First-principles data

formula	system	method	remark	r(F-Xe) [Å]	height z (z = 0 at the top heavy atom of the adsorbate-free surface) [Å]
hydroxylated m-HfO2(001) at a bridging OH coverage of 7.6 nm⁻²	F atom (bonded to Xe) of intact adsorbed XeF2, coverage 0.95 per nm²	r2SCAN+rVV10	at best metastable, as a reacted form is lower	1.97	3.7